PET-OMAD-S (machine-learned potential) run on Cd4LaZn [Pmma] finished: lowest zone-center optical phonon frequency (negative if imaginary) = 41.27 cm⁻¹
GFN1-xTB (tight binding) run on Nb6V [R-3] finished: lowest zone-center optical phonon frequency (negative if imaginary) = 83.54 cm⁻¹
PBEsol run on IrNiPtSi3 [Pmm2] finished: lowest zone-center optical phonon frequency (negative if imaginary) = 39.58 cm⁻¹
PET-OMat-S (machine-learned potential) run on ordered Ba0.5Sr0.5FeO3 [P4/mmm] finished: lowest zone-center optical phonon frequency (negative if imaginary) = 103.7 cm⁻¹
r²SCAN run on C4H14F2CoN2O6 [P2_1/c] finished: lowest zone-center optical phonon frequency (negative if imaginary) = 54.44 cm⁻¹
PBEsol run on fct CoPt finished: lowest zone-center optical phonon frequency (negative if imaginary) = 162.3 cm⁻¹
PBEsol run on 2H beta-CCuNS, uniaxial strain ∥ [1-100]: -2.4%, transverse dimensions constant finished: lowest zone-center optical phonon frequency (negative if imaginary) = 20.17 cm⁻¹, mean electronic dielectric constant ε_∞ = 5.088, directionally averaged long-wavelength refractive index = 2.256
MACE-MPA-0 (machine-learned potential) run on Ba2Pb4TiO8 [I4/mmm] finished: lowest zone-center optical phonon frequency (negative if imaginary) = -215.4 cm⁻¹